Within DFT (PBEsol), Al2NiCo [P21] (-3% [100] uniaxial strain, lateral dimensions fixed) is found to have a DOS near EF (about ±0.2 eV) of 0.735 states/eV per atom, a total energy per atom referenced to zero strain of 10.24 meV atom⁻¹ and a tension-positive uniaxial stress of -9.623 GPa.
Within optB86b-vdW, NiTiSi [P-62m] (keeping the TiNiGa lattice) is found to have a DOS near EF (about ±0.2 eV) of 0.916 states/eV per atom.
Within vdW-DF, TaTiCSi [R3m] is found to have a DOS near EF (about ±0.2 eV) of 0.609 states/eV per atom and a ⟨vF⟩ of 4.259 10⁵ m/s.
Al2PSb [P4/mmm] was studied in DFT (PBEsol), where its DOS near EF (about ±0.2 eV) equals 0.476 states/eV per atom and its ⟨vF⟩ equals 6.151 10⁵ m/s.
Within DFT (PBE), layered NiLiO2 [R-3m] ((0001)-plane biaxial strain: -0.75%) (remark: doubtful: the average over energy may be far from the value at the Fermi level itself, and can even change the other way) is found to have a DOS near EF (about ±0.2 eV) of 0.618 states/eV per atom.
Within DFT (r2SCAN), Cu3Co [R-3m] is found to have a DOS near EF (about ±0.2 eV) of 0.469 states/eV per atom, a ⟨vF⟩ of 5.745 10⁵ m/s, a DOS spin polarization near EF of -38.41 % and a maximum local spin moment of 1.929 μB.
Within DFT (PBEsol), AuGaBi2 [P4/mmm] is found to have a DOS near EF (about ±0.2 eV) of 0.453 states/eV per atom and a ⟨vF⟩ of 9.740 10⁵ m/s.
Within DFT (r2SCAN), Na3ScAs2 [Cmmm] (at 2 GPa) is found to have a DOS near EF (about ±0.2 eV) of 0.282 states/eV per atom.
Within DFT (PBEsol), L12 LaPd3 [Pm-3m] (remark: doubtful) is found to have a DOS near EF (about ±0.2 eV) of 0.241 states/eV per atom and a ⟨vF⟩ of 7.402 10⁵ m/s.
ZnPt5As [P4/mmm] was studied in DFT (PBE), where its DOS near EF (about ±0.2 eV) equals 0.461 states/eV per atom.
Within PBE+D3(BJ), MoTaSe2Te2 [P3m1] is found to have a DOS near EF (about ±0.2 eV) of 0.540 states/eV per atom, a Drude plasma energy ħω_p averaged over directions of 1.585 eV, a Drude plasma frequency for light polarized in the basal plane of 1.932 eV, an intraband plasma frequency ωp (E ∥ c) of 0.275 eV, a ⟨ρλ⟩ (orientational average) of 33.20 10⁻¹⁶ Ω m² and a basal-plane ρλ of 22.57 10⁻¹⁶ Ω m².
Within DFT (PBE), PtPd2NiSi4 [Pm] (+2.25% uniaxial strain along [010]) is found to have a DOS near EF (about ±0.2 eV) of 0.283 states/eV per atom, a total energy per atom referenced to zero strain of 2.107 meV atom⁻¹ and a tension-positive uniaxial stress of 2.378 GPa.